With r2SCAN with spin-orbit coupling, we obtain for HgF2·H2O in P21/c a proportion of Rashba-type spin texture at the CB edge calculated with r²SCAN of 0.00 % and a ΔE_valley (VBM, r2SCAN) of 0.000 meV.
With r2SCAN meta-GGA, we obtain for Pt3CuAl in Cmcm a crystal density of 15.96 g/cm^3, a signed distance to the hull of all other phases (positive above) of 12 meV atom⁻¹, a cohesive energy (E_coh) of 5.53 eV/atom and a density of states at the Fermi level of 0.38 per eV per atom.
Calculations on hexagonal NbNaSeS in P6₃mc with r2SCAN+rVV10 yield a crystal density of 4.99 g/cm^3, a signed distance to the hull of all other phases (positive above) of 7 meV atom⁻¹ and a cohesive energy (E_coh) of 4.74 eV/atom.
Calculations on the (011) surface of CrNi14Si in Pmmm with r2SCAN meta-GGA (remark: on the CrNi7 side of (011), N next to Cr, H to Cr and Ni) yield a ΔE‡_diss(NH₃*, r²SCAN) of 1.01 eV and a NH₃ dissociation TS energy (r2SCAN) of -0.18 eV.